## La2SO6 (C2/c), (001) surface, 16.1 Å film
PBE results
ionization potential: 4.9 eV

## ordered Hf0.5Zr0.5O2 (#88)
SevenNet-l3i5+D3(BJ) (machine-learned potential) results
volume: 11 Å³ per atom

## TiSiC2 (#160), (11-20) slab, t_film = 7.9 Å
HSE06 results
ionization potential: 4.7 eV

## Mo4S3Se4Te (P3m1), neutral Mo vacancy (site 2 of 4), 48-atom cell, from the pure elements
PBE+D3(BJ) results
defect formation energy: 5.6 eV

## B3N2P (#156), S atom occupying a N lattice site (S_N) (site 2 of 2), sublattice concentration 1/8
PBEsol results
density of states within about 0.4 eV of the Fermi level: 0.092 states/eV per atom

## ScAuGe (#216)
PBE results
lattice constant a: 6.283 Å
density: 8.425 g/cm³
mean distance to the nearest neighbour: 2.720 Å
shortest distance between two atoms: 2.720 Å

## BaPbSn2F8 (#12), nanosheet, 2-layer-thick film
HSE06@PBE results
computed smallest direct gap: 5.122 eV

## calcium hydride chloride (#194), (11-20) slab, t_film = 5.8 Å
PW91 results
remark: doubtful: it includes the strain energy of another functional's geometry
surface energy: 0.6 J/m²

## Co3Ru (P63/mmc), (0001) surface, 4.0 Å film
PBEsol results
spin polarisation near the Fermi level: 17.10 %
largest spin moment on one atom: 1.641 μB

## Li3Ga2 (#166), (0001) slab, t_film = 18.4 Å
PBEsol results
density of states within about 0.2 eV of the Fermi level: 0.356 states/eV per atom

## LiMgAs (#129), (1 0 0) slab, t_film = 11.8 Å
r²SCAN results
ionization potential: 3.6 eV

## Hf3S5Se (#146)
r2SCAN+D3(BJ) results
volume: 23 Å³ per atom

## ordered Ta0.75Nb0.25 (#225)
PBE results
density of states within about 0.4 eV of the Fermi level: 1.339 states/eV per atom
highest zone-centre vibration of the computed cell: 184.3 cm⁻¹
energy of mixing from Nb and Ta in the Im-3m structure: -0.070 meV/atom

## Co2NiSi6 (#139), (1 0 0) slab, t_film = 7.6 Å
PBE results
work function: 5.0 eV

## MgZn5S3Se3 (#156), In atom occupying a Zn lattice site (In_Zn) (site 1 of 5), sublattice concentration 1/15
PBEsol results
substitution energy: 1.7 eV

## sodium chloride, (1 1 0) slab, t_film = 15.8 Å
PBE results
computed smallest direct gap: 4.348 eV
expt.: bulk NaCl (Fm-3m): band gap = 8.81 eV

## GeSi2 (#156), (11-20) slab, 3.9 Å thick hydrogen-passivated film
PBEsol results
distance between the film's outermost nuclei other than H: 1.947 Å
shortest distance between two atoms other than H: 2.342 Å

## GeBiSbTe4 (#160), nanosheet, 1L
r2SCAN+rVV10 results
remark: doubtful
electron affinity: 4.2 eV

## SrNi2As2 (#139), (1 0 1) slab, t_film = 7.6 Å
PBEsol results
work function: 4.4 eV

## half-Heusler ZrCoSb, (1 1 0) slab, t_film = 6.5 Å
r²SCAN results
mean distance to the nearest neighbour: 2.533 Å
distance between the film's outermost nuclei: 4.554 Å
shortest distance between two atoms: 2.458 Å

## MgZn2Te3 (#156), (11-20) slab, t_film = 4.4 Å
HSE06@PBE results
computed smallest direct gap: 3.338 eV

## MgZn2O3 (P3m1), N substituting for O (next to 3 Mg and 1 Zn), 16.7% N
PBEsol results
net spin moment of the cell: 0.919 μB
largest spin moment on one atom: 0.324 μB

## ordered Sc2In0.5Ga0.5 (#187)
MACE-MPA-0 (machine-learned potential) results
elastic constant C44: 51.09 GPa

## NbMo3S8 (#187)
optB88-vdW results
density of states within about 0.4 eV of the Fermi level: 0.189 states/eV per atom